Simulation summary

1. zincite (zinc oxide), pair made of a Zn vacancy defect and a N dopant on an O site (VZn–NO), charge 0, spin 1/2, about C1 symmetry, nucleus: Zn with 4 O at 1.93 to 2.07 Å, 2.9 Å from the atom with the most spin: r²SCAN on HSE06 geometries (remark: this charge is never the stable one; the isotropic part lacks core polarization) ⁶⁷Zn isotropic hyperfine interaction A_iso 1.85 MHz, axial component (A∥ − A_iso)/2 of the ⁶⁷Zn hyperfine tensor 0.59 MHz
2. IGZO (P2/m), pair made of a Ga vacancy defect and a Si dopant on a Ga site (VGa–SiGa), Ga and Zn ordered in rows, charge -1, spin 1/2, about C1 symmetry, nucleus: Zn with 4 O at 1.97 to 2.00 Å, 2.0 Å from the atom with the most spin: DD-PBE0 on HSE06 geometries (remark: this charge is never the stable one; the isotropic part lacks core polarization) ⁶⁷Zn isotropic hyperfine interaction A_iso -15.6 MHz, axial component (A∥ − A_iso)/2 of the ⁶⁷Zn hyperfine tensor -1.23 MHz